Computed values

Calculations on orthorhombic V2ZrCrO6 (space group Ibca, #73) with DFT-HSE06 yield a computed band gap Eg of 1.19 eV.